First-principles data

According to LAK, a freestanding sheet of MoO2Cl2 has an ionization energy of 8.57 eV.
According to hybrid DFT (HSE06), a (100) slab of YWN3 (Ama2) (5.6 Å film) has an ionization energy of 4.85 eV.
According to hybrid DFT (HSE06), a (110) slab of BaSr3S4 (P4/mmm) (9.1 Å film) has an ionization energy of 4.93 eV.
At the DFT (r2SCAN) level, a (11-20) slab of CaBi2O6 (P-31m) (5.5 Å film) shows an ionization energy of 7.51 eV.